Simulation summary

Formula & Symmetry & Theory & Result \\
\hline
Cr4 Ga17 Pt1 & F$\bar{4}$3m, #216 & r²SCAN & Cr spin moment magnitude (with SOC) 1.54 μB \\
C$_{10}$H$_{9}$BrN$_{4}$OS & P$\bar{1}$, #2 & r2SCAN+rVV10 shifted to the HSE06 gap & photon energy at which the direct absorption coefficient reaches 1 μm⁻¹ 3.27 eV; calculated excess of the optical onset over the energy gap 0.07 eV; photon energy at which the direct absorption coefficient reaches 10 μm⁻¹ 3.29 eV; optical absorption coefficient for vertical transitions at a wavelength of 589 nm 0.00 per μm; limiting efficiency of a 0.5-micrometre-thick solar cell based on the direct absorption spectrum 2.4 % \\